Holes in tetragonal CaTiO3 (I4/mcm) was studied in HSE06+SOC, where its Seebeck coefficient (1e+18 cm⁻³ doping, 600 K) equals 812 μV/K, its Seebeck coefficient (1e+19 cm⁻³ doping, 600 K) equals 614 μV/K, its Seebeck coefficient (1e+20 cm⁻³ doping, 600 K) equals 416 μV/K and its Seebeck coefficient (1e+21 cm⁻³ doping, 600 K) equals 222 μV/K.
Rb2MgTe2 (Ibam) (at 300 K) was studied in r2SCAN+rVV10, where its phonon frequency below which 50% of the heat is carried equals 26 cm-1 and its phonon frequency below which 90% of the heat is carried equals 84 cm-1.
Within r²SCAN, Sr3P6O6N8 (P-3) is found to have a 1D u_rms(Sr) at 298 K of 0.099 angstrom, a 1D u_rms(P) at 298 K of 0.062 angstrom, a 1D u_rms(O) at 298 K of 0.086 angstrom and a 1D u_rms(N) at 298 K of 0.078 angstrom.
Within r2SCAN+U, double perovskite Sr2YMoO6 is found to have a √⟨u_a²⟩ of Mo at 298 K of 0.056 angstrom, a Mo rms displacement from equilibrium along b, ⟨u_b²⟩^(1/2), at 298 K of 0.058 angstrom, a u_rms of Mo along c at 298 K of 0.057 angstrom, a √⟨u_a²⟩ of O at 298 K of 0.091 angstrom, an O rms displacement from equilibrium along b, ⟨u_b²⟩^(1/2), at 298 K of 0.095 angstrom and a u_rms of O along c at 298 K of 0.094 angstrom.